First-principles data

Zr2AgSi (zirconium silver silicide) [Cmcm] by DFT (r2SCAN) => magnetic moment 0.00 μB/atom
Fe2O3 (iron oxide) [I2_12_12_1] by hybrid DFT (HSE06) => magnetic moment 0.50 μB/atom [expt.: Fe2O3 (γ): saturation moment per atom 0.48 μB (0 K)]
NaCu2O2 (sodium copper oxide) [Pnma] by r2SCAN+U => magnetic moment 0.00 μB/atom
WOI2 [Pmmn] by r2SCAN+rVV10 => magnetic moment 0.00 μB/atom